We ran r²SCAN on Sr2CuIn8 (No. 123) and found that its bulk modulus K is 43 GPa.
When SrLaRh2O6 (No. 31) is calculated with r²SCAN, the maximum ρλ over the transport axes is 44.6 ×10⁻¹⁶ Ω m² and the spin polarization of the current is -100 %.